Simulation summary

compound	symmetry	functional	remark	net moment [μB per atom]	observed
bcc V	-	BLYP	-	0.00	-
green phase BaDy2CuO5	-	B3LYP	in its own antiferromagnetic order; 4f moments left out	0.00	-
Pt	Fm-3m	revTPSS	-	0.00	-
C15 GdFe2	Fd-3m	BLYP	-	1.15	saturation moment per atom = 1.12 μB (C15)